Simulation summary

Gd12Al17Si3O45N3 in P1, No. 1 / r2SCAN / modulus of elasticity in shear: 110 GPa / elastic modulus: 275 GPa
Ti2Cd2B3 in R-3m, No. 166 / r2SCAN+rVV10 / modulus of elasticity in shear: 103 GPa / elastic modulus: 249 GPa
LuTiN2 in R-3m, No. 166 / r2SCAN / modulus of elasticity in shear: 175 GPa / elastic modulus: 421 GPa
NiCu6Zn8 in P-3m1, No. 164 / r2SCAN / modulus of elasticity in shear: 35 GPa / elastic modulus: 97 GPa
HgZn3Se4 in P-43m, No. 215 / r2SCAN+rVV10 / modulus of elasticity in shear: 23 GPa / elastic modulus: 62 GPa
Mg3SiTe in R-3m, No. 166 / r2SCAN+rVV10 / modulus of elasticity in shear: 19 GPa / elastic modulus: 48 GPa
Ti6VZn3Ga6Al12 in R-3, No. 148 / r2SCAN / modulus of elasticity in shear: 68 GPa / elastic modulus: 170 GPa
Cs2Na3WAs3Se in P21/c / r2SCAN / modulus of elasticity in shear: 8 GPa / elastic modulus: 20 GPa
Hf6Ga2Pb3C3 in R-3m / r2SCAN / modulus of elasticity in shear: 49 GPa / elastic modulus: 127 GPa
KSrTiTaN4 in P4/nmm, No. 129 / r2SCAN / modulus of elasticity in shear: 45 GPa / elastic modulus: 118 GPa
NaScSnO4 in P2_1/c, No. 14 / r2SCAN / modulus of elasticity in shear: 72 GPa / elastic modulus: 182 GPa
Sc6InGa in Fm-3m, No. 225 / r2SCAN / modulus of elasticity in shear: 44 GPa / elastic modulus: 109 GPa
Zr6Al4N3 in Cmcm, No. 63 / r2SCAN / modulus of elasticity in shear: 94 GPa / elastic modulus: 235 GPa
Cs2ZnSnSe4 in C2/c, No. 15 / r2SCAN+rVV10 / modulus of elasticity in shear: 11 GPa / elastic modulus: 28 GPa
Ag2TiS3 in P3, No. 143 / r2SCAN+rVV10 / modulus of elasticity in shear: 19 GPa / elastic modulus: 53 GPa
CoNiAs in Amm2, No. 38 / r2SCAN / modulus of elasticity in shear: 52 GPa / elastic modulus: 141 GPa
Rh2Pd6ZnIn7 in Fd-3m, No. 227 / r2SCAN+rVV10 / modulus of elasticity in shear: 52 GPa / elastic modulus: 140 GPa
Ca2PbZrO6 in P21/c / r2SCAN / modulus of elasticity in shear: 76 GPa / elastic modulus: 194 GPa
K3Mo4O12 in R-3, No. 148 / r2SCAN+U / modulus of elasticity in shear: 11 GPa / elastic modulus: 28 GPa
Rh4SnBi in Pmn2_1, No. 31 / r2SCAN+rVV10 / modulus of elasticity in shear: 47 GPa / elastic modulus: 131 GPa
Zr4C3H2 in R-3m / r2SCAN / modulus of elasticity in shear: 147 GPa / elastic modulus: 355 GPa
L12 Pt3Pb in Pm-3m, No. 221 / r2SCAN / modulus of elasticity in shear: 47 GPa / elastic modulus: 129 GPa
NbMn2Co4Sb4 in P4/mmm, No. 123 / r2SCAN / modulus of elasticity in shear: 34 GPa / elastic modulus: 86 GPa
HfMn6Sn6 in P6/mmm, No. 191 / r2SCAN / modulus of elasticity in shear: 52 GPa / elastic modulus: 123 GPa
BaLaPdAu in Pmmn, No. 59 / r2SCAN+rVV10 / modulus of elasticity in shear: 16 GPa / elastic modulus: 43 GPa
RuC2O2Cl2 in C2/c, No. 15 / r2SCAN / modulus of elasticity in shear: 5 GPa / elastic modulus: 13 GPa
Li3Ta8Co8Ga3Sn5 in R3m, No. 160 / r2SCAN / modulus of elasticity in shear: 99 GPa / elastic modulus: 250 GPa
Ni3Cd2Ga2 in I4/mmm, No. 139 / r2SCAN / modulus of elasticity in shear: 41 GPa / elastic modulus: 111 GPa
Ni3Al2Ge in P4/mmm, No. 123 / r2SCAN / modulus of elasticity in shear: 51 GPa / elastic modulus: 139 GPa
Ta7N9 in P321, No. 150 / r2SCAN / modulus of elasticity in shear: 128 GPa / elastic modulus: 334 GPa
AgIn5Se8 in Pmma, No. 51 / r2SCAN+rVV10 / modulus of elasticity in shear: 18 GPa / elastic modulus: 49 GPa
wurtzite MnO in P63mc / r2SCAN / modulus of elasticity in shear: 23 GPa / elastic modulus: 66 GPa; vs lab value: MnO (cubic, Fm-3m): Young's modulus = 173 GPa (polycrystal, 293 K); MnO (manganosite, Fm-3m): shear modulus = 68.1 GPa (single crystal, 298 K, Hill average from single-crystal moduli)